amorphous In-Ga-Zn-O (In:Ga:Zn = 2:1:1), O atom (bonded to 3 Ga; 3.43 Å from the defect) at an O vacancy holding one H (charge +1; as H on metal; the missing O was bonded to 2 In, 1 Ga and 1 Zn; nearest metals In at 2.1 Å, Zn at 2.2 Å, In at 2.2 Å, Ga at 2.5 Å and Zn at 3.0 Å) by DFT-r2SCAN (remark: not checked against measurements; a learned potential made the glass; without the cell's charged background, about 0.2 eV higher per unit of positive charge; with the core hole its sign may differ) → O 1s binding energy shift in the initial-state approximation, relative to the O mean in the pristine film 0.22 eV, initial-state ΔBE(O 1s) vs. the same atom without the defect 0.10 eV
low-density amorphous InGaZnO4 (5.24 g/cm³), In atom (with a share of the trapped electrons; neighbours O at 2.16, 2.19, 2.35 and 2.44 Å; nearest metal In at 2.97 Å; 4.5 Å from the defect) at interstitial H (charge -1; as a hydroxyl; nearest metals Zn at 2.5 Å, In at 2.7 Å, Zn at 2.7 Å, Ga at 3.0 Å and Zn at 3.2 Å) by r²SCAN ΔSCF (remark: not checked against measurements; a learned potential made the glass; metals trap two of the electrons, and in HSE06 such forms are almost never as stable as charge +1; includes a lasting rearrangement of the glass; without the cell's charged background, about 0.2 eV higher per unit of positive charge) → In 3d BE shift vs. mean In BE of the defect-free film -0.60 eV
a-SiO2 (4.1 OH/nm²), tetrakis(ethylmethylamido)hafnium adsorbed on a full inhibitor layer of acetic acid (bound by AcOH + OH* → C2H3O2* + H2O; 3.4 per nm²), less one molecule per cell,, simulation cell cross-section 1.45 nm² by r²SCAN+rVV10 (remark: not checked against measurements; one patch of a glass that a learned potential made; the slab has a lower form) → ΔE_ads for the molecularly adsorbed state (negative = stable) -0.97 eV
reaction Ru(dmbd)(CO)3* + O* → Ru(CH3C(CH2)C(CH2)CH2)(CO)3* + OH* on Ru(10-15), dmbd: 2,3-dimethylbutadiene by RPBE//rev-vdW-DF2 (remark: the barrier may be too low, as DFT didn't follow the whole path; a much lower path may exist) → activation barrier from reactants adsorbed at infinite separation 2.63 eV